Ba5Au2Zn5 (space group C2/m) / r2SCAN / Ba 5p orbital occupancy per atom 6.0 / Ba 5p-band center vs. EF (occupied states) -14.21 eV / Au 5d orbital occupancy per atom 9.8 / Au 5d-band center vs. EF (occupied states) -4.87 eV / Zn 3d orbital occupancy per atom 10 / Zn 3d-band center vs. EF (occupied states) -7.45 eV
Ba3Ni7Al2 (space group R-3m) / r2SCAN / Ba 5p orbital occupancy per atom 5.9 / Ba 5p-band center vs. EF (occupied states) -13.57 eV / Ni 3d orbital occupancy per atom 9.0 / Ni 3d-band center vs. EF (occupied states) -1.61 eV / Al 3p orbital occupancy per atom 2.6 / Al 3p-band center vs. EF (occupied states) -2.81 eV
Nb2NiCu (space group P4/mmm) / r2SCAN / Nb 4d orbital occupancy per atom 4.4 / Nb 4d-band center vs. EF (occupied states) -2.34 eV / Ni 3d orbital occupancy per atom 8.8 / Ni 3d-band center vs. EF (occupied states) -2.09 eV / Cu 3d orbital occupancy per atom 9.6 / Cu 3d-band center vs. EF (occupied states) -3.55 eV
ScRu2RhC (space group P4/mmm) / r2SCAN / C 2p orbital occupancy per atom 3.2 / C 2p-band center vs. EF (occupied states) -5.85 eV
YNiIn2 (space group Cmcm) / r2SCAN / In 5p orbital occupancy per atom 2.3 / In 5p-band center vs. EF (occupied states) -2.85 eV
C6H26N4O10S2 (space group P-1) / r²SCAN+rVV10 / N 2p orbital occupancy per atom 3.8 / VBM-referenced center of mass of the occupied N 2p partial DOS -6.63 eV / S 3p orbital occupancy per atom 1.2 / VBM-referenced center of mass of the occupied S 3p partial DOS -5.54 eV
RbH3Te (space group Pnnm) / r2SCAN / Te 5p orbital occupancy per atom 4.8 / VBM-referenced center of mass of the occupied Te 5p partial DOS -1.48 eV
LaMgSn (space group Pnma) / r2SCAN / Sn 5p orbital occupancy per atom 3.5 / Sn 5p-band center vs. EF (occupied states) -2.24 eV
silver sulphate (Ag2SO4) (space group Fd-3m) / r2SCAN / Ag 4d orbital occupancy per atom 9.9 / VBM-referenced center of mass of the occupied Ag 4d partial DOS -1.91 eV / S 3p orbital occupancy per atom 1.2 / VBM-referenced center of mass of the occupied S 3p partial DOS -7.06 eV / O 2p orbital occupancy per atom 4.9 / VBM-referenced center of mass of the occupied O 2p partial DOS -3.88 eV
Na2Yb2B2TeO10 (space group P21/c) / r2SCAN / Yb 5d orbital occupancy per atom 1.2 / VBM-referenced center of mass of the occupied Yb 5d partial DOS -3.20 eV / Yb 4f orbital occupancy per atom 13 / VBM-referenced center of mass of the occupied Yb 4f partial DOS -1.20 eV / B 2p orbital occupancy per atom 1.0 / VBM-referenced center of mass of the occupied B 2p partial DOS -4.46 eV
CsRb3Na2I6 (space group C2/m) / r²SCAN+rVV10 / Cs 5p orbital occupancy per atom 6.0 / VBM-referenced center of mass of the occupied Cs 5p partial DOS -6.86 eV / Rb 4p orbital occupancy per atom 6.0 / VBM-referenced center of mass of the occupied Rb 4p partial DOS -9.58 eV / I 5p orbital occupancy per atom 5.7 / VBM-referenced center of mass of the occupied I 5p partial DOS -0.59 eV
Cs6AuH4 (space group Cmcm) / r²SCAN+rVV10 / Cs 5p orbital occupancy per atom 6.0 / Cs 5p-band center vs. EF (occupied states) -10.93 eV / Au 5d orbital occupancy per atom 9.9 / Au 5d-band center vs. EF (occupied states) -4.48 eV / H 1s orbital occupancy per atom 1.6 / H 1s-band center vs. EF (occupied states) -3.10 eV
La2NiAuZn (space group P21/m) / r2SCAN / Au 5d orbital occupancy per atom 9.6 / Au 5d-band center vs. EF (occupied states) -4.93 eV / Zn 3d orbital occupancy per atom 10 / Zn 3d-band center vs. EF (occupied states) -7.34 eV
Sr2Rh3PdBi4 (space group P-4m2) / r²SCAN+rVV10 / Bi 6p orbital occupancy per atom 3.5 / Bi 6p-band center vs. EF (occupied states) -3.33 eV
C7H7ClN4O (space group P-1) / r²SCAN+rVV10 / C 2p orbital occupancy per atom 2.7 / VBM-referenced center of mass of the occupied C 2p partial DOS -5.34 eV / H 1s orbital occupancy per atom 0.7 / VBM-referenced center of mass of the occupied H 1s partial DOS -5.39 eV / O 2p orbital occupancy per atom 4.3 / VBM-referenced center of mass of the occupied O 2p partial DOS -4.81 eV
Sc2Al2Ge2C (space group I4/mmm) / r2SCAN / Sc 3d orbital occupancy per atom 1.8 / Sc 3d-band center vs. EF (occupied states) -2.60 eV / Al 3p orbital occupancy per atom 1.8 / Ge 4s orbital occupancy per atom 1.4 / Ge 4s-band center vs. EF (occupied states) -8.61 eV / Ge 4p orbital occupancy per atom 3.3
ScZrMnNi3 (space group R3m) / r2SCAN / Sc 3d orbital occupancy per atom 1.9 / Sc 3d-band center vs. EF (occupied states) -2.19 eV / Zr 4d orbital occupancy per atom 3.2 / Zr 4d-band center vs. EF (occupied states) -2.41 eV / Mn 3d orbital occupancy per atom 5.7 / Mn 3d-band center vs. EF (occupied states) -2.72 eV
La2Pt8Ge (space group Amm2) / r2SCAN / La 5d orbital occupancy per atom 2.0 / La 5d-band center vs. EF (occupied states) -3.31 eV / La 4f orbital occupancy per atom 0.2 / La 4f-band center vs. EF (occupied states) -2.28 eV / Pt 5d orbital occupancy per atom 9.0 / Pt 5d-band center vs. EF (occupied states) -3.35 eV
Cu2TeCl6 (space group R-3) / r²SCAN+rVV10 / Cu 3d orbital occupancy per atom 9.8 / VBM-referenced center of mass of the occupied Cu 3d partial DOS -0.75 eV / Te 5s orbital occupancy per atom 1.9 / VBM-referenced center of mass of the occupied Te 5s partial DOS -11.22 eV / Te 5p orbital occupancy per atom 2.7 / Cl 3p orbital occupancy per atom 5.4
Ti4CuC2 (space group Cmcm) / r2SCAN / Ti 3d orbital occupancy per atom 2.8 / Ti 3d-band center vs. EF (occupied states) -2.05 eV / Cu 3d orbital occupancy per atom 9.6 / Cu 3d-band center vs. EF (occupied states) -3.63 eV / C 2p orbital occupancy per atom 3.4 / C 2p-band center vs. EF (occupied states) -3.16 eV
K2F3 (space group Imma) / r2SCAN / K 3p orbital occupancy per atom 6.0 / VBM-referenced center of mass of the occupied K 3p partial DOS -10.03 eV / F 2p orbital occupancy per atom 5.6 / VBM-referenced center of mass of the occupied F 2p partial DOS -1.55 eV
ScTiRuO6 (space group P-31c) / r2SCAN / O 2p orbital occupancy per atom 4.9 / VBM-referenced center of mass of the occupied O 2p partial DOS -3.07 eV
Pb3SnSe4 (space group P4/mmm) / r²SCAN+rVV10 / Se 4p orbital occupancy per atom 4.6 / Se 4p-band center vs. EF (occupied states) -3.12 eV
C20H18CdN2O10 (space group P-1) / r²SCAN+rVV10 / C 2p orbital occupancy per atom 2.5 / VBM-referenced center of mass of the occupied C 2p partial DOS -6.11 eV / O 2p orbital occupancy per atom 4.8 / VBM-referenced center of mass of the occupied O 2p partial DOS -4.58 eV
Sr2RhPdSn4 (space group Amm2) / r2SCAN / Rh 4d orbital occupancy per atom 8.6 / Rh 4d-band center vs. EF (occupied states) -2.31 eV / Pd 4d orbital occupancy per atom 9.4 / Pd 4d-band center vs. EF (occupied states) -3.47 eV / Sn 5s orbital occupancy per atom 1.5 / Sn 5s-band center vs. EF (occupied states) -7.37 eV
Sc3HfIn (space group P21/m) / r2SCAN / Sc 3d orbital occupancy per atom 1.8 / Sc 3d-band center vs. EF (occupied states) -1.10 eV / Hf 5d orbital occupancy per atom 3.1 / Hf 5d-band center vs. EF (occupied states) -1.20 eV / In 5s orbital occupancy per atom 1.2 / In 5s-band center vs. EF (occupied states) -5.97 eV
Na2Os2O7 (space group Imma) / r2SCAN / Os 5d orbital occupancy per atom 5.1 / Os 5d-band center vs. EF (occupied states) -5.48 eV / O 2p orbital occupancy per atom 4.8 / O 2p-band center vs. EF (occupied states) -4.38 eV
CsPaOBr4 (space group C2/m) / r²SCAN+rVV10 / Cs 5p orbital occupancy per atom 6.0 / VBM-referenced center of mass of the occupied Cs 5p partial DOS -6.59 eV / Pa 6d orbital occupancy per atom 1.8 / VBM-referenced center of mass of the occupied Pa 6d partial DOS -2.58 eV / Pa 5f orbital occupancy per atom 1.5 / VBM-referenced center of mass of the occupied Pa 5f partial DOS -1.66 eV
BaAg2RuF8 (space group P2/m) / r2SCAN / F 2p orbital occupancy per atom 5.6 / VBM-referenced center of mass of the occupied F 2p partial DOS -4.48 eV
Ca2ThPuN4 (space group P2/m) / r2SCAN / Th 6d orbital occupancy per atom 1.8 / VBM-referenced center of mass of the occupied Th 6d partial DOS -2.50 eV / Th 5f orbital occupancy per atom 0.7 / VBM-referenced center of mass of the occupied Th 5f partial DOS -1.68 eV / Pu 6d orbital occupancy per atom 1.7 / VBM-referenced center of mass of the occupied Pu 6d partial DOS -2.56 eV
Cu7Mn11O24 (space group C2/m) / r²SCAN+U / Cu 3d orbital occupancy per atom 9.6 / VBM-referenced center of mass of the occupied Cu 3d partial DOS -2.04 eV / Mn 3d orbital occupancy per atom 4.9 / VBM-referenced center of mass of the occupied Mn 3d partial DOS -5.02 eV / O 2p orbital occupancy per atom 5.0 / VBM-referenced center of mass of the occupied O 2p partial DOS -4.90 eV
Y2NbIr4Si3 (space group P-4m2) / r2SCAN / Si 3p orbital occupancy per atom 2.9 / Si 3p-band center vs. EF (occupied states) -4.26 eV